Simulation summary

compound & system & functional & remark & result \\
\hline
breakdown of RhCl(CO) already adsorbed on rhodium (211) into RhCl* and CO* & - & rev-vdW-DF2 & this method missed its lab check & activation barrier from the adsorbed reactant 0.28 eV \\
Al(CH$_{3}$)$_{3}$Cl(a) → Al(CH$_{3}$)$_{3}$(a) + Cl(a) on the Ru(0001) facet & - & r²SCAN+rVV10//rev-vdW-DF2 & the same calculation in rev-vdW-DF2 missed its lab check; a bond is so stretched that an adsorbate may be little more than its pieces; the barrier may be far too high, as the path may not begin at the reactant's lowest pose; further bonds break past the saddle & activation barrier from the adsorbed reactant 1.74 eV \\
decomposition of adsorbed MoO$_{2}$(HBr)(NH) to adsorbed MoO$_{2}$(NH) and HBr over the Mo/N-terminated (001) surface of β-Mo$_{2}$N & - & rev-vdW-DF2 & this method missed its lab check; only an estimate, as no saddle converged & activation barrier from the adsorbed reactant 0.55 eV \\
dissociation of adsorbed CCCCC into adsorbed CCC and C2 on the Si-terminated CoSi$_{2}$(111) surface & - & r²SCAN+rVV10//rev-vdW-DF2 & the same calculation in rev-vdW-DF2 missed its lab check; the surface itself rearranges & activation barrier from the adsorbed reactant 1.64 eV \\
CH$_{3}$OH(a) → CH$_{2}$OH(a) + H(a) on the Mo(111) facet & - & rev-vdW-DF2 & this method missed its lab check & activation barrier from the adsorbed reactant 0.81 eV; energy of the transition state relative to the gas-phase reactant -0.09 eV \\
the reaction SiHN(C(CH3)(NCH3))(CH3)* → Me-amd* + SiH* on Ru/Si-terminated CsCl-type RuSi(110) & Me-amd: N,N'-dimethylacetamidinate & r²SCAN+rVV10//rev-vdW-DF2 & the same calculation in rev-vdW-DF2 missed its lab check & activation barrier from the adsorbed reactant 0.48 eV \\
the reaction HI* → H* + I* on Ni/Si-terminated NiSi(111) & - & r²SCAN+rVV10//rev-vdW-DF2 & the same calculation in rev-vdW-DF2 missed its lab check; the saddle is mainly another motion than the bond's breaking & activation barrier from the adsorbed reactant 0.03 eV; energy of the transition state relative to the gas-phase reactant -0.38 eV \\
the reaction CH2CHCH2* → CH2CCH2* + H* on Si-terminated MnP-type RhSi(011) (axes b < a < c) & - & rev-vdW-DF2 & this method missed its lab check & activation barrier from the adsorbed reactant 1.26 eV \\
bond cleavage in Ta(NH)F$_{3}$* yielding TaNF$_{3}$* + H* on ε-TaN(10$\bar{1}$1) terminated by N atoms & - & rev-vdW-DF2 & this method missed its lab check & activation barrier from the adsorbed reactant 0.85 eV \\
Al(C$_{2}$H$_{5}$)$_{2}$Cl* dissociation into Al(C$_{2}$H$_{5}$)Cl* and C$_{2}$H$_{5}$* on the Al-terminated θ-CuAl$_{2}$(001) surface & - & RPBE//rev-vdW-DF2 & - & activation barrier from the adsorbed reactant 0.49 eV; energy of the transition state relative to the gas-phase reactant -0.01 eV \\
the reaction SiN* → N* + Si* on Al-terminated Al3Ta(110) & - & r²SCAN+rVV10//rev-vdW-DF2 & the same calculation in rev-vdW-DF2 missed its lab check; the top lies below the separated reactants or products & activation barrier from the adsorbed reactant 0.90 eV \\
reaction Ti(N(CH3)2)(Cp)* → Ti(Cp)* + N(CH3)2* on N/Ti-terminated TiN(100) & - & RPBE//rev-vdW-DF2 & the saddle has no imaginary mode on a rigid slab & activation barrier from the adsorbed reactant 1.51 eV \\